First-principles data

Crystal	System	Method	Remark	¹¹⁵In NMR quadrupolar coupling parameter C_Q [MHz]
low-density a-InGaZnO4 model with ρ = 5.53 g·cm⁻³	In atom (bonded to 5 O at 2.05 to 2.39 Å), pristine, quenched model 4	r2SCAN with semicore states	such values missed their lab check, which had only other elements; a learned potential made the glass	251